crystal & case & theory & remark & ¹⁷O QCC (C_Q) [MHz] & quadrupolar asymmetry \\
\hline
a-In–Ga–Zn–O with cation ratio In:Ga:Zn = 5:1:6 & O atom (neighbours In at 2.07 Å (which has 5 O), In at 2.07 Å (5 O), In at 2.12 Å (5 O); 2.74 Å from the defect) at an O vacancy (charge +2; the missing O was bonded to 1 In, 1 Ga and 1 Zn; nearest metals Zn at 2.4 Å, Ga at 2.7 Å, In at 2.8 Å, Zn at 3.2 Å and Zn at 3.3 Å) & LAK on r²SCAN geometries & such values missed their lab check; a learned potential made the glass & 3.68 & 0.34 \\